Within HSE06-D3(BJ)//r2SCAN+rVV10, the etch step (*O)SiF3 + H2S(g) → *OH + SiF3(SH)(g) (H2S breaking the last Si-O back bond; once the site has reacted with 2 HF) on amorphous SiO2 with 4.1 OH per nm² (at the Si that starts bonded to F at 1.56, F at 1.57, F at 1.57 and O at 1.60 Å, whose 1.60 Å bond breaks, 1.45 nm² cell) (remark: one patch of a glass that a learned potential made; one site of one small amorphous model; the surface is metastable, as it has a lower form) is found to have a calculated energy gap E_g of the thin slab with its surface states prior to the reaction of 7.53 eV, an E_HOMO − E_vac of the slab before reaction of -9.13 eV, a pre-reaction lowest unoccupied energy level of the slab with respect to vacuum of -1.60 eV, a calculated thin-slab band gap including surface states after the reaction step and removal of any gaseous product of 7.49 eV, an E_HOMO − E_vac of the slab (after the step, any gaseous product desorbed) of -9.10 eV and a position of the slab's lowest empty electronic level after the step and loss of any gaseous product (vacuum level set to zero) of -1.61 eV.
Within HSE06-D3(BJ)//r2SCAN+rVV10, the etch step (*Si)2(*SiH)SiCl + H2O(g) → (*Si)2SiCl(OH) + *SiH2 (H2O breaking the Si-Si dimer bond) on Si(100)-2×1 with the dangling bond of every dimer atom saturated by one H (cell area 1.18 nm²) (remark: its k-points omit Γ, so the gap may be too wide) is found to have a calculated energy gap E_g of the thin slab with its surface states prior to the reaction of 2.10 eV, an E_HOMO − E_vac of the slab before reaction of -5.71 eV, a pre-reaction lowest unoccupied energy level of the slab with respect to vacuum of -3.61 eV, a calculated E_gap (thin slab, incl. surface states, TS) of 2.13 eV and a calculated bandgap of the thin slab with surface states in the adsorbed-product configuration of 2.15 eV.
Within HSE06-D3(BJ)//r2SCAN+rVV10, the etch step (*N)SiF3 + COF2(g) → *N(COF) + SiF4(g) (COF2 breaking the last Si-N back bond; once the site has reacted with 2 HF) on amorphous Si3N4 surface with 4.3 F/nm² and 4.3 NH/nm² (reacting Si initially has nearest neighbors F at 1.57, 1.58 and 1.58 Å and N at 1.67 Å and loses its bond to the one at 1.67 Å, 1.16 nm² cell) (remark: one patch of a glass that a learned potential made; one site of one small amorphous model; the surface is metastable, as it has a lower form) is found to have a calculated energy gap E_g of the thin slab with its surface states prior to the reaction of 5.08 eV, an E_HOMO − E_vac of the slab before reaction of -6.86 eV, a pre-reaction lowest unoccupied energy level of the slab with respect to vacuum of -1.79 eV and a calculated E_gap (thin slab, incl. surface states, TS) of 5.04 eV.